crystal, symmetry, functional, remark, result, experiment
V5Ru4Pt, P4/mmm, BLYP, -, magnetization M 0.4 μ_B/atom, -
Co3AgAl4, P4/mmm, HSE12s, "doubtful: the k-mesh, or the interpolation on it, may be too coarse", density of electronic states g(E) within roughly 0.2 eV on either side of the Fermi level 0.234 states/eV per atom, -
cubic TiS2, Fd-3m, PET-MAD-S 1.6 (machine-learned potential), -, ΔE_f -1.5 eV per atom, "TiS2 (hexagonal, P-3m1): formation enthalpy -407.1 kJ/mol (298 K)"
tetragonal TiAgCo2, No. 123, WC, -, magnetization M 0.2 μ_B/atom, -